amorphous Si3N4 with surface densities of 4.3 NH2 and 4.3 NH per nm², bis(ethylcyclopentadienyl)ruthenium adsorbed on a full inhibitor layer of trichloro(propyl)silane (bound by Si(nPr)Cl3 + H* → SiC3H7Cl2* + HCl; 2.6 per nm²), slab cell with a surface area of 1.16 nm² / r²SCAN+rVV10 (remark: one patch of a glass that a learned potential made; the slab has a lower form) / shortest distance from the molecule's H to an inhibitor's Cl 2.69 Å / height of the precursor's Ru above the undisturbed layer's top heavy atom 0.9 Å / net Bader charge of the adsorbed molecule 0.01 e